Calculated properties

clean (100)-oriented TiN surface, reaction Ru(tmm)(CO)3 → Ru(tmm)(CO)2* + CO* (Ru(tmm)(CO)3 = tricarbonyl(trimethylenemethane)ruthenium) at a full inhibitor layer of isopropanol (bound by iPrOH → C3H7O* + ½ H2; 5.0 per nm²), cell footprint 1.78 nm²; r²SCAN+rVV10 (remark: not checked against measurements); transition-state energy relative to the separated reactants 1.92 eV; activation barrier relative to the adsorbed state 2.38 eV; transition-state destabilization by the inhibitor (positive if raised), inhibited minus uninhibited surface at their respective best sites 2.68 eV; energy change of reaction from isolated reactants to adsorbed products 0.71 eV
amorphous HfO2 with 6.7 F per nm², reaction MoCl5 → MoCl4* + Cl* at a full inhibitor layer of butanethiol (bound by BuSH + F* → C4H9S* + HF; 4.2 per nm²), less one molecule per cell,, 1.19 nm² cell; optB88-vdW//r²SCAN+rVV10 (remark: not checked against measurements; one patch of a glass that a learned potential made; the slab has a lower form); transition-state energy relative to the separated reactants 0.03 eV; activation barrier relative to the adsorbed state 1.23 eV; transition-state destabilization by the inhibitor (positive if raised), inhibited minus uninhibited surface at their respective best sites 1.52 eV
amorphous Al2O3 with 7.2 OH per 100 Å² of surface, reaction [C8H19O3P]* + Mo(CO)6 → [C8H19O3P]Mo(CO)5* + CO at a full inhibitor layer of octylphosphonic acid (bound by OctPO3H2 → OctPO3H2*; 4.5 per nm²), cell footprint 1.11 nm²; r²SCAN+rVV10 (remark: not checked against measurements; from a constrained structure, not a true saddle; one patch of a glass that a learned potential made; the reference layer relaxed to a lower form; the slab has a lower form); transition-state energy relative to the separated reactants 4.40 eV; activation barrier relative to the adsorbed state 4.92 eV
clean Cu(111), reaction Co(CO)3(NO) → Co(CO)3* + NO* at a full inhibitor layer of aniline (bound by aniline → C6H6N* + ½ H2; 5.4 per nm²), less one molecule per cell,, cell footprint 1.48 nm²; r²SCAN+rVV10 (remark: not checked against measurements; from a constrained structure, not a true saddle; the top may be a constrained point on the way into the layer); transition-state energy relative to the separated reactants 0.72 eV; transition-state destabilization by the inhibitor (positive if raised), inhibited minus uninhibited surface at their respective best sites 1.48 eV
clean Ru(0001), reaction [C2H4S2]H* + Hf(NMe2)4 → [C2H4S2]Hf(NMe2)3* + HNMe2 (Hf(NMe2)4 = tetrakis(dimethylamido)hafnium) at a full inhibitor layer of 1,2-ethanedithiol (bound by ethanedithiol → C2H5S2* + ½ H2; 3.2 per nm²), less one molecule per cell,, cell footprint 1.57 nm²; r²SCAN+rVV10 (remark: not checked against measurements); transition-state energy relative to the separated reactants -0.81 eV; activation barrier relative to the adsorbed state 0.33 eV; energy change of reaction from isolated reactants to adsorbed products -2.12 eV; net reaction energy with reactants and products at infinite separation -1.47 eV
bare Co(0001), reaction [C4H9O3P]H* + MoO2Cl2 → [C4H9O3P]MoOCl2(OH)* at a full inhibitor layer of butylphosphonic acid (bound by BuPO3H2 → PC4H10O3* + ½ H2; 5.4 per nm²), 1.47 nm² cell; r²SCAN+rVV10 (remark: not checked against measurements; a higher saddle may lie on the way; an unconfirmed saddle); transition-state energy relative to the separated reactants 1.37 eV; activation barrier relative to the adsorbed state 1.78 eV
beta-Si3N4 (0001) with 6.0 OH and 6.0 NH groups per nm², reaction O-[C4H12NSi]* + MoCl5 → O-MoCl4* + [C4H12NSi]Cl at a full inhibitor layer of bis(dimethylamino)dimethylsilane (bound by SiMe2(NMe2)2 + H* → SiC4H12N* + C2H7N; 2.0 per nm²), cell footprint 1.50 nm²; HSE06-D3(BJ)//r²SCAN+rVV10 (remark: not checked against measurements; an unconfirmed saddle; its electronic state is in doubt; the slab has a lower form); transition-state energy relative to the separated reactants 3.24 eV; activation barrier relative to the adsorbed state 3.83 eV
clean W(110), reaction Mo(cht)(CO)3 → Mo(cht)(CO)2* + CO* (Mo(cht)(CO)3 = tricarbonyl(cycloheptatriene)molybdenum) at a full inhibitor layer of butanal (bound by butanal → C4H7O* + ½ H2; 4.0 per nm²), less one molecule per cell,, cell footprint 1.48 nm²; rev-vdW-DF2//r²SCAN+rVV10 (remark: not checked against measurements; a higher saddle may lie on the way; from a constrained structure, not a true saddle; the inhibitors move aside, over an unknown barrier); transition-state energy relative to the separated reactants -1.94 eV; activation barrier relative to the adsorbed state 0.60 eV; transition-state destabilization by the inhibitor (positive if raised), inhibited minus uninhibited surface at their respective best sites 3.28 eV
amorphous SiO2 with 4.1 OH per 100 Å² of surface, reaction O-H* + Ir(MeCp)(chd) → O-Ir(MeCp)(chd·H)* (Ir(MeCp)(chd) = (1,3-cyclohexadiene)(methylcyclopentadienyl)iridium) at a full inhibitor layer of (dimethylamino)trimethylsilane (bound by SiMe3(NMe2) + H* → SiC3H9* + C2H7N; 2.8 per nm²), less one molecule per cell,, cell footprint 1.45 nm²; r²SCAN+rVV10 (remark: not checked against measurements; one patch of a glass that a learned potential made; the slab has a lower form); transition-state energy relative to the separated reactants 1.47 eV; activation barrier relative to the adsorbed state 2.18 eV; transition-state destabilization by the inhibitor (positive if raised), inhibited minus uninhibited surface at their respective best sites 1.54 eV; energy change of reaction from isolated reactants to adsorbed products 0.52 eV
bare cubic TaN(100), distorted, reaction MoO2Cl2 → MoO2Cl* + Cl* at a full inhibitor layer of pyridine (bound by pyridine → C5H4N* + ½ H2; 5.2 per nm²), less one molecule per cell,, cell footprint 1.54 nm²; rev-vdW-DF2//r²SCAN+rVV10 (remark: not checked against measurements; a lower path may exist; from a constrained structure, not a true saddle; its electronic state is in doubt; the ideal slab's distortion is peculiar to this cell; the top may be a constrained point on the way into the layer); transition-state energy relative to the separated reactants -0.85 eV; transition-state destabilization by the inhibitor (positive if raised), inhibited minus uninhibited surface at their respective best sites 4.07 eV
clean Pt(111), reaction Ru(tmm)(CO)3 → C7H5O3Ru* + H* (by C-H scission; Ru(tmm)(CO)3 = tricarbonyl(trimethylenemethane)ruthenium) at a full inhibitor layer of acetic acid (bound by AcOH → C2H3O2* + ½ H2; 7.2 per nm²), less one molecule per cell,, cell footprint 1.67 nm²; rev-vdW-DF2//r²SCAN+rVV10 (remark: not checked against measurements; the top may be a constrained point on the way into the layer); transition-state energy relative to the separated reactants 2.11 eV; transition-state destabilization by the inhibitor (positive if raised), inhibited minus uninhibited surface at their respective best sites 4.44 eV
amorphous WO3 with an OH density of 4.1 nm⁻², as a model of native W oxide, reaction O-[C5H13O2Si]* + HfCl4 → O-HfCl3* + [C5H13O2Si]Cl at a full inhibitor layer of trimethoxy(propyl)silane (bound by Si(nPr)(OMe)3 + H* → SiC5H13O2* + CH4O; 2.0 per nm²), less one molecule per cell,, cell footprint 1.46 nm²; optB88-vdW//r²SCAN+rVV10 (remark: not checked against measurements; a higher saddle may lie on the way; an unconfirmed saddle; one patch of a glass that a learned potential made); transition-state energy relative to the separated reactants 1.00 eV; activation barrier relative to the adsorbed state 2.59 eV